First-principles data

Within rev-vdW-DF2, the reaction Mo((CH3)3CN)2Cl2* + O* → Mo(CH3C(CH2)(CH3)N)((CH3)3CN)Cl2* + OH* on Mo(110) is found to have a C-H distance in the transition state (breaking bond) of 1.52 Å, a H-O distance in the transition state (forming bond) of 1.15 Å, a magnitude of the transition state's imaginary frequency (rigid slab) of 944 cm-1, a net Bader charge on the adsorbate in the transition state of -3.28 e and a zero-point correction to the forward barrier of -0.16 eV.
Within rev-vdW-DF2, the reaction CCHC(C)CHO* + O* → CCHC(C)CO* + OH* on Ru(10-11) is found to have a C-H distance in the transition state (breaking bond) of 1.49 Å, a H-O distance in the transition state (forming bond) of 1.15 Å, a magnitude of the transition state's imaginary frequency (rigid slab) of 1161 cm-1, a net Bader charge on the adsorbate in the transition state of -2.11 e and a zero-point correction to the forward barrier of -0.16 eV.
*HCOO → *CO₂ + *H on Rh(111) predosed with fluorine to 11.9 atoms nm⁻² (surface cell area 1.01 nm²) was studied in rev-vdW-DF2 (remark: the barrier may be too high, as the path starts above the reactants' lowest state; the saddle is mainly another motion than the bond's breaking), where its C-H distance in the transition state (breaking bond) equals 1.18 Å, its magnitude of the transition state's imaginary frequency (rigid slab) equals 38 cm-1, its net Bader charge on the adsorbate in the transition state equals -0.15 e and its zero-point correction to the forward barrier equals -0.10 eV.
decomposition of surface-bound CH into carbon and H adatoms on Ir(111) was studied in rev-vdW-DF2, where its C-H distance in the transition state (breaking bond) equals 1.53 Å, its magnitude of the transition state's imaginary frequency (rigid slab) equals 939 cm-1, its net Bader charge on the adsorbate in the transition state equals -0.39 e and its zero-point correction to the forward barrier equals -0.13 eV.
CH₃O(ads) → HCHO(ads) + H(ads) on Si-terminated C54-phase TiSi₂(111) was studied in rev-vdW-DF2, where its C-H distance in the transition state (breaking bond) equals 1.79 Å, its magnitude of the transition state's imaginary frequency (rigid slab) equals 473 cm-1, its net Bader charge on the adsorbate in the transition state equals -1.45 e and its zero-point correction to the forward barrier equals -0.17 eV.